First-principles data

[HSE06] Si vacancy with 4 N in place of 4 C beside it near the interface of nitrided SiO2 on the polar faces of 4H-SiC, 3.2 Å inside 4H-SiC at interface 1 with nitrided SiO2 (Si face, (0001)) (remark: one site in one model; the defect moves or rebonds away from this site; its rebonding leaves an atom further out short of a bond; not checked against measurements): passivation reaction energy (negative if exothermic) exchanging atoms with N2 molecules and graphite (Fermi level at mid-gap of 4H-SiC) = -11.90 eV
[HSE06 (relaxed in HSE06)] N occupying the oxygen site in a-InGaZnO4, at an O site that in the defect-free host had Ga at 1.92 Å, Zn at 2.00 Å, Ga at 2.11 Å and In at 2.25 Å (remark: a learned potential made the glass; not checked against measurements, and a related check on crystals missed; one site in one model; includes a lasting rearrangement of the glass): ΔE_rxn of O vacancy filling (½N2 reference, charge 0 → -1, EF = EC, negative when favored) = -0.63 eV, ΔE_rxn of O vacancy filling (½N2 reference, charge +2 → -1, EF = EC, negative when favored) = -0.32 eV
[PBEsol on HSE06 geometries] rutile TiO2, nickel at the titanium position (Ni_Ti), charge +1, spin 1/2, about C1 symmetry, nucleus: O with 3 Ti at 1.89 to 2.05 Å, 2.78 Å from the atom with the most spin, mean of 2 alike (remark: this charge is never the stable one; the ground state is unsure): isotropic hyperfine interaction with the oxygen-17 nucleus = -2.48 MHz, A_dip(¹⁷O) (A∥ = A_iso + 2A_dip) = -4.86 MHz, ¹⁷O quadrupole coupling constant = 0.87 MHz, spin density integrated over the atom's Voronoi cell = 0.030 electrons
[HSE06 on r2SCAN geometries] a-Ga-Zn-O (cation ratio Ga:Zn = 1:5), Zn atom (bonded to 4 O; 3.98 Å from the defect) at interstitial H (charge -1; as H on metal; nearest metals Zn at 1.5 Å, Zn at 2.0 Å, Zn at 2.7 Å, Zn at 2.8 Å and Zn at 3.0 Å) (remark: such values missed their lab check; a learned potential made the glass; usually not the lowest form at this charge): ⁶⁷Zn NQCC (C_Q) = 24.2 MHz
[ωB97M-V/SMD//B3LYP-D4] the second transition state in the aqueous cleavage of the Si-O bond of Si(OH)3-OSi(NH2)3 (a cluster model of silicon oxynitride) by OH⁻, 3 further explicit waters, etchant at 1 mol/L, associative path; at this point: Si-O breaks: Wiberg bond order between the central Si and the leaving O = 0.25, IAO atomic charge at the Si centre = 1.88 e, partial charge on the leaving oxygen from intrinsic atomic orbital analysis = -1.05 e
[r2SCAN on r2SCAN+rVV10 geometries] hydroxylated w-ZnO(0001) with a bridging OH coverage of 5.6 nm⁻², surface O atom (bonded to H and 2 Zn; 0.2 Å above the adsorbate-free surface's top heavy atom) beside intact adsorbed EtSH, surface coverage 0.92 nm⁻² (remark: the slab has an unscreened polarization field; at best metastable, as a reacted form is lower; a bond of the surface opens): ground-state Bader charge of O = -1.27 e, Bader charge on core-ionised O, counting the hole's positive charge = -0.81 e
[r2SCAN+rVV10] anatase TiO2 with 1 Y for Ti and 1 interstitial Li in 16 formula units, lowest arrangement found, stress-free (remark: this method missed its lab check; the rutile cell can't hold a distortion that may lower it; these methods wrongly put other TiO2 phases below rutile): total energy with respect to the rutile phase = -15.0 meV per formula unit
[r2SCAN+rVV10 on rescaled r2SCAN geometries] TiTaN2 (I41/amd), interstitial F, under 1 bar each of HF and H2, if no compound forms (remark: not checked against measurements; the real crystal is probably full of vacancies, unlike this ideal one): log₁₀ solubility of F (F/host atomic ratio) at 100 °C = -57.4, log₁₀ solubility of F (F/host atomic ratio) at 400 °C = -33.8, log₁₀ solubility of F (F/host atomic ratio) at 800 °C = -22.8